Calculated properties

We ran rev-vdW-DF2 on solid C10H36N10Si2 (SMILES CN(C)N[SiH](NN(C)C)N(N(C)C)[SiH](NN(C)C)NN(C)C) (molecular crystal, space group P-1, 4 formula units per primitive cell) and found that its mean Si-N bond length is 1.732 Å, its shortest intermolecular d(N···H) is 2.16 Å, its shortest intermolecular d(C···H) is 2.60 Å and its intermolecular d_min(H···H) is 2.17 Å.
We ran rev-vdW-DF2 on solid C8H28N8Si (SMILES CN(C)N[Si](NN(C)C)(NN(C)C)NN(C)C) (molecular crystal, space group P2/c, 4 formula units per primitive cell) and found that its mean Si-N bond length is 1.734 Å, its shortest intermolecular d(N···H) is 2.35 Å, its intermolecular d_min(C···C) is 3.18 Å and its intermolecular d_min(H···H) is 2.21 Å.